DFT results

Sc3As2Se (Immm) | DFT-r2SCAN | E_form: -1.7 eV per atom
LiGaSi2SeS (P-3m1) | r2SCAN+rVV10 | crystal density: 3.26 g/cc | signed distance to the hull of all other phases (positive above): 76 meV/atom | atomization energy per atom: 4.01 eV per atom
GeAs2Te4 (C2/m), carriers: holes, per-atom: 0.05 | DFT-r2SCAN | superconducting Tc at 0.05 holes/atom (r2SCAN): 1.2 K | anisotropic Tc at a doping of 0.05 holes per atom (r2SCAN): 1.4 K | λ (r2SCAN, 0.05 holes/atom): 0.51 | Allen–Dynes log-average phonon frequency (0.05 holes/atom, r2SCAN): 9.1 meV
Pt4InBiTe2 (P-6m2) | DFT-r2SCAN | E_form: -0.3 eV per atom
VW2B6 (R-3m) | DFT-r2SCAN | crystal density: 10.29 g/cc | signed distance to the hull of all other phases (positive above): 15 meV/atom | atomization energy per atom: 6.91 eV per atom | density of states at the Fermi energy: 0.32 per eV per atom
BaCu2SnTe4 (Ama2), temperature: 300, bands: hse06, carriers: holes, doping: 19 | strained cells' levels (r2SCAN, without spin-orbit coupling) | valence-band deformation potential: 1.4 eV
Ge6W8Mo3As6Te6Se2S14 (P3) | r2SCAN+rVV10 | E_form: -0.5 eV per atom
Hg2BeTe3 (Cc) | DFT-HSE06 | calculated energy band gap: 1.2 eV
Ba2AuAs (Fm-3m), temperature: 300 | DFT-HSE06 | lattice thermal conductivity along the c axis at 300 K (BTE, HSE06): 0.92 W/mK
NaGeSi5 (Pnma) | DFT-r2SCAN | E_form: 0.0 eV per atom
CsRbLuGaO4 (Pca2_1), (010) facet | DFT-r2SCAN | surface energy per unit area: 1.2 J/m²
Nb5V4O12 (Pmn21) | r2SCAN+U | mean atomic volume: 11 Å³ per atom
Li6BiTe2 (P-3m1) | r2SCAN+D4 | K0: 26 GPa
ScHfN2 (R-3m) | DFT-r2SCAN | E_form: -2.1 eV per atom
SrSe3 (P42/ncm) | r2SCAN+rVV10 | mean atomic volume: 26 Å³ per atom
CdMn3SeS3 (P3m1) | DFT-r2SCAN | E_form: -1.0 eV per atom